Calculated properties

When a short-circuited Pt(110)/Hf0.5Zr0.5O2(001)/Pt(110) capacitor with a polar Pca2_1 film (8 cation planes thick, ordered alloy, fcc Pt strained to fit the film, abrupt single-domain model, polarization counted from cubic fluorite, polarized from bottom to top, with one O moved from the film's outermost layer into the electrode at the bottom interface, one per 79 Å², neutral cell) is calculated with PBEsol on r²SCAN+rVV10 geometries (remark: not checked against measurements; the electrode is strained by up to 5.7%; an electrode reconstructed; the defect is spread over several sites; an unfinished lab check has two electrodes in the wrong order), the net energy of relocating that O atom into the electrode is 2.52 eV. When a shorted FeCAP made of (001)-oriented Pca21 Hf0.5Zr0.5O2 and (100)-oriented, oxygen-terminated IrO2 electrodes (8 cation planes thick, ordered alloy, rutile IrO2 strained to fit the film, abrupt single-domain model, polarization counted from cubic fluorite, polarized from bottom to top, with one O moved from the film's outermost layer into the electrode at the bottom interface, one per 79 Å², neutral cell) is calculated with r²SCAN+rVV10 (remark: not checked against measurements; the defect is spread over several sites; an unfinished lab check has two electrodes in the wrong order; the film became distorted at an interface), the net energy of relocating that O atom into the electrode is 5.30 eV. When a shorted Hf0.5Zr0.5O2-based FeCAP (Pca21 phase, (001) orientation) with MoSi2(001) electrodes terminated by silicon (8 cation planes thick, ordered alloy, tetragonal MoSi2 strained to fit the film, abrupt single-domain model, polarization counted from cubic fluorite, polarized from bottom to top, with one O moved from the film's outermost layer into the electrode at the bottom interface, one per 53 Å², neutral cell) is calculated with PBEsol with a finer k-mesh on r²SCAN+rVV10 geometries (remark: not checked against measurements; an unfinished lab check has two electrodes in the wrong order), the net energy of relocating that O atom into the electrode is 3.41 eV. We ran LDA on r²SCAN+rVV10 geometries on a RuAl(110)/Pca2_1-Hf0.5Zr0.5O2(001)/RuAl(110) heterostructure under short-circuit boundary conditions (8 cation planes thick, ordered alloy, CsCl-type RuAl strained to fit the film, abrupt single-domain model, polarization counted from cubic fluorite, polarized from bottom to top, with one O moved from the film's outermost layer into the electrode at the bottom interface, one per 79 Å², neutral cell) (remark: not checked against measurements; an unfinished lab check has two electrodes in the wrong order) and found that its net energy of relocating that O atom into the electrode is 2.25 eV.